Crystal	Space group	System	Functional	Remark	Net p spin on the atom (in its PAW sphere) [electrons]
α-quartz silica	P3₂21	sodium at an interstitial site, charge 0, spin 1/2, about C1 symmetry, nucleus: O with 2 Si at 1.60 to 1.72 Å and 1 Na at 2.18 Å, 1.72 Å from the atom with the most spin	HSE06 hybrid DFT	this charge is never the stable one	0.010